Simulation summary

## NbAl₃ (I4/mmm), B bound to the Al vacancy, energetically preferred site on the aluminum sublattice, boron adjacent to 4 Nb and 8 Al
r2SCAN meta-GGA results
B LVM energy (lowest of 3 modes, fixed host): 19 meV
ħω_2 of B in the frozen host (ω_1 ≤ ω_2 ≤ ω_3): 34 meV
ħω_max of the three B modes (fixed host): 34 meV